We ran hybrid DFT (HSE06) on beta-CuCl and found that its theoretical band gap E_g is 2.38 eV. Measurements on CuCl (F-43m) find a band gap of 3.4 eV.

We ran DFT-PBEsol on tin-site magnesium in rock-salt SnSb [No. 225] (1 in every 16 substituted) and found that its near-Fermi-level density of states (DOS, window half-width ≈ 0.4 eV) is 0.480 states/eV per atom.

We ran DFT-PBEsol on a two-dimensional (2D) nanosheet of Pb4I7Br (remark: doubtful: it includes the strain energy of another functional's geometry) and found that its mixing energy relative to isostructural PbI2 and PbBr2 sheets is 0.948 meV per atom.

When a (110) film of Cs2WCl6 (about 7 Å thick, with F for the outermost Cl) is calculated with hybrid DFT (HSE06), the E_vac − E_VBM is 4.12 eV.

We ran revPBE on Ba2TiSnO6 [Fm-3m] and found that its cell volume per atom is 14.2 A^3/atom.

When a two-dimensional (2D) nanosheet of ScSnSbTe4 [No. 160] (1L) is calculated with HSEsol (remark: doubtful), the electron affinity is 3.82 eV.

When As2Sb2Se3Te3 [No. 8] is calculated with DFT (LDA), the cell volume per atom is 26.7 A^3/atom.

We ran DFT-PBE on phosphorus-site silicon in TaNbAsP [No. 44] (20% Si-doped) and found that its near-Fermi-level density of states (DOS, window half-width ≈ 0.4 eV) is 0.297 states/eV per atom.

We ran DFT-PBE on a sheet of HfSTe [P3m1] (4 layers) and found that its near-Fermi-level density of states (DOS, window half-width ≈ 0.2 eV) is 0.208 states/eV per atom.

We ran DFT-PBEsol on the (0001) surface of VGe2 [P6222] (4.4 Å film) and found that its surface energy γ is 1.69 J/m^2.

We ran DFT-PBE on PtPdGe2(100) surface [No. 31] (3.7 Å thick layer) and found that its near-Fermi-level density of states (DOS, window half-width ≈ 0.4 eV) is 0.399 states/eV per atom.

When SnGeTe2(010) surface [No. 8] (8.6 Å thick layer) is calculated with DFT (LDA), the E_vac − E_VBM is 4.69 eV.

When the (11-20) surface of Rb2PdC2 [P-3m1] (5.3 Å film) is calculated with DFT-PBE, the electron affinity is 0.65 eV.

We ran MACE-MPA-0+D3(BJ) (machine-learned potential) on ZrTiSn2S8 [No. 3] (remark: without LO-TO splitting) and found that its highest-frequency Γ mode without LO–TO splitting is 330 cm^-1.

We ran HSE06@PBE on a neutral vacancy on the sulfur sublattice (3-fold site) in a sheet of Sb4S3Te3 (supercell size: 20 atoms) and found that its theoretical largest E_g near the Fermi energy is 0.545 eV and its theoretical E_LUMO − E_HOMO is 0.545 eV.

When WMo2(10-10) surface [No. 164] (11.5 Å thick layer) is calculated with DFT-PBEsol, the work function Φ is 4.15 eV.